First-principles data

| Crystal | Case | Functional | Remark | Detachment energy of selenium as a free atom, with the charge state staying at 0 [eV] |
|---|---|---|---|---|
| oxygen vacancy with incorporated selenium near the interface between amorphous Al2O3 and the amorphous InGaZnO4 beneath it | depth in a-InGaZnO4 = 0.2 Å, relative to interface 1 | HSE06 hybrid DFT | one site in one model; not checked against measurements | 2.09 |